Q: What does r2SCAN give for an O atom (bonded to 1 In and 2 Ga at 1.89 to 2.17 Å) in a-InGaZnO$_4$ (cooling rate 3 K/ps) (quenched structure 3, no defects) (remark: such values missed their lab check; a learned potential made the glass)?
A: The ¹⁷O NMR quadrupolar coupling parameter C_Q is 5.14 MHz and the electric-field-gradient (EFG) asymmetry η is 0.48.